Simulation summary

crystal, case, functional, remark, result
vapor-phase conversion of TaF5 to Ta((CH3)3CNH)F4 by protonolysis with (CH3)3CNH2 (byproduct HF), -, PBE0-D3(BJ)//ωB97X-D3(BJ), the same calculation in ωB97M-V missed its lab check on transition metals' reaction enthalpies, ΔrH(298 K) 47.1 kJ/mol
the gas-phase reaction Mo(O)HBr2 → MoOBr + HBr, -, r²SCAN-D4//PBE0-D3(BJ), not checked against measurements, ΔH_rxn at 298 K 269.7 kJ/mol
gas-phase reaction PH2(nPr) → PH + C3H8, -, ωB97M(2)//PBE0-D3(BJ), not checked against measurements, ΔH_rxn at 298 K 195.1 kJ/mol
gas-phase reaction Al(CH3CH(CH2)CH3)2(Me-amd) → Al(CH3CH(CH2)CH3)(Me-amd)(CH3) + CH3CHCH2, "Me-amd: N,N'-dimethylacetamidinate", optB88-vdW//PBE0-D3(BJ), the same calculation in ωB97M-V missed its lab check, ΔrH(298 K) 74.2 kJ/mol
gas-phase reaction Co(EtCp)2 → Co + [CH3][CH2][C]1[CH][CH][CH]([CH]2[CH][CH][CH][C]2[CH2][CH3])[CH]1, -, ωB97M(2)//PBE0-D3(BJ), not checked against measurements; far from the other functionals; a ground state's spin is unsure, ΔrH(298 K) 549.3 kJ/mol
gas-phase reaction SiMe3(NEt2) → SiHMe3 + EtN=CHMe, -, CCSD(T)//PBE0-D3(BJ), not checked against measurements, ΔH_rxn at 298 K 126.2 kJ/mol
vapor-phase conversion of WCl5 to W((CH3)3CNH)Cl4 by protonolysis with (CH3)3CNH2 (byproduct HCl), -, PBE0-D3(BJ)//ωB97X-D3(BJ), the same calculation in ωB97M-V missed its lab check on transition metals' reaction enthalpies; strong spin-orbit coupling is left out, ΔrH(298 K) -30.9 kJ/mol
gas-phase reaction SiI2(CH3)2 → SiI2CH3 + CH3, -, ωB97M-V//PBE0-D3(BJ), not checked against measurements, ΔrH(298 K) 377.0 kJ/mol
the gas-phase reaction Ge(NEt2)4 + H2O → Ge(NEt2)3(OH) + HNEt2, -, ωB97M(2)//PBE0-D3(BJ), not checked against measurements, ΔH_rxn at 298 K -27.1 kJ/mol
gas-phase reaction SnH3(OtBu) → SnH2 + tBuOH, -, ωB97M-V//PBE0-D3(BJ), not checked against measurements, ΔH_rxn at 298 K 90.7 kJ/mol; ΔGr at 298 K and 1 bar 45 kJ/mol; ΔGr at 500 K and 1 bar 13 kJ/mol; ΔGr at 700 K and 1 bar -18 kJ/mol
gas-phase reaction HfCl4 + SiH(NH2)3 → HfHCl3 + SiCl(NH2)3, second reactant: a molecular model of a hydride on nitride; surface modeled: silicon nitride, PW6B95-D3(BJ)//ωB97X-D3(BJ), "not checked against measurements; the pair has a much lower bound form, so the molecule may stay on the site instead", ΔrH(298 K) 84.4 kJ/mol
gas-phase reaction VF4 + H2O → VF3(OH) + HF, -, PBE0-D3(BJ), not checked against measurements, ΔH_rxn at 298 K 20.1 kJ/mol; ΔS of reaction at T = 298 K and p = 1 bar 3 J/(mol K)
gas-phase reaction CH3CH2C(O)CHCHCCH → CH2C(O)CHCHCCH + CH3, -, r²SCAN+rVV10//PBE0-D3(BJ), not checked against measurements, ΔrH(298 K) 316.5 kJ/mol
gas-phase reaction MoCl4(PMe3)2 + H2 → MoHCl3(PMe3)2 + HCl, -, ωB97M-V//PBE0-D3(BJ), not checked against measurements, ΔH_rxn at 298 K 82.8 kJ/mol; ΔGr at 298 K and 1 bar 77 kJ/mol; ΔGr at 500 K and 1 bar 73 kJ/mol; ΔGr at 700 K and 1 bar 70 kJ/mol
reaction ScBr3(g) + SiH2Cl2(g) → Sc(SiHCl2)Br2(g) + HBr(g), -, PW6B95-D3(BJ)//ωB97X-D3(BJ), not checked against measurements, ΔrH(298 K) 147.2 kJ/mol
gas-phase reaction SiCl3(NHEt) → SiHCl3 + HN=CHMe, -, ωB97M(2)//PBE0-D3(BJ), not checked against measurements, ΔH_rxn at 298 K 165.3 kJ/mol
gas-phase reaction Al(EtCp)Cl2 → Al(EtCp)Cl + Cl, -, CCSD(T)//PBE0-D3(BJ), not checked against measurements, ΔrH(298 K) 469.9 kJ/mol
gas-phase abstraction MoHCp(CO)3 + OH → MoCp(CO)3 + H2O, -, PW6B95-D3(BJ)//ωB97X-D3(BJ), the same calculation in ωB97M-V missed its lab check on transition metals' reaction enthalpies, ΔrH(298 K) -205.1 kJ/mol
gas-phase reaction CH3CH(CH3)NCCHNC(CH3)CH3 → CH3C(CH3)NCHCNH + CH3CHCH2, -, rev-vdW-DF2//PBE0-D3(BJ), not checked against measurements, ΔrH(298 K) 85.7 kJ/mol
gas-phase reaction CH3CH(CH3)NC(CH3)NC(CH3)CH3 → CH3CH(CH3)NCCH2 + CH3C(CH3)NH, -, PBE0-D3(BJ), not checked against measurements, "ΔrH(298 K) 137.2 kJ/mol; molar reaction entropy at 298 K, 1 bar 177 J/(mol K)"
gas-phase reaction TiF4 + H2 → TiHF3 + HF, -, ωB97M(2)//PBE0-D3(BJ), not checked against measurements, ΔH_rxn at 298 K 190.6 kJ/mol
gas-phase reaction H2O + SiF(OSiH3)3 → HF + Si(OH)(OSiH3)3, second reactant: a molecular model of a fluoride; surface modeled: silica, CCSD(T)//ωB97X-D3(BJ), not checked against measurements, ΔrH(298 K) 38.6 kJ/mol
gas-phase reaction MoCl4 + CH3OH → Mo(CH3O)Cl3 + HCl, -, PBE0-D3(BJ)//ωB97X-D3(BJ), the same calculation in ωB97M-V missed its lab check on transition metals' reaction enthalpies, ΔrH(298 K) 17.0 kJ/mol
gas-phase reaction MoO2I → MoO2 + I, -, r²SCAN-D4//PBE0-D3(BJ), not checked against measurements, ΔrH(298 K) 314.8 kJ/mol